compound & symmetry & case & method & result \\
\hline
CoPt2Cu3 & Pmmm & - & DFT-PBEsol & a 2.677 Å; cell length b 3.561 Å; unit cell dimension c 7.908 Å; ρ$_{calc}$ 14.09 g cm⁻³; average nearest-neighbor distance 2.552 Å \\
trigonal Co$_2$Pt$_7$ & P-31m & on the lattice of Rh2Pt7 & DFT-r2SCAN & net magnetization 0.8 μ_B/atom \\
hexagonal SnSe & P6$_3$/mmc & - & DFT-r2SCAN & electronic DOS in a window of about ±0.2 eV centered on the Fermi energy 0.156 states/eV per atom; average Fermi velocity 5.837 10⁵ m/s \\
La2Ni3ZnSb4 & P-4m2 & - & SOGGA & atomic volume 20 Å³ per atom \\
orthorhombic AgCrF$_5$ & Immm & spins alternating (001) planes & DFT-PBEsol & largest atomic spin magnetic moment 2.037 μB; energy difference ΔE relative to the ferromagnetically initialised solution 3.59 meV per Cr atom \\
tetragonal Sn$_2$GePb & I-42d & -0.75% uniaxial strain along [001] & DFT-PBEsol & calculated VBM–CBM gap 0.0 eV \\
triclinic AlBrI$_2$ & P-1 & at 4 GPa & HSE06+D3 & calculated VBM–CBM gap 3.4 eV \\
LaLuO3 & P3m1 & - & SevenNet-0 (machine-learned potential) & E$_f$ -3.5 eV atom⁻¹ \\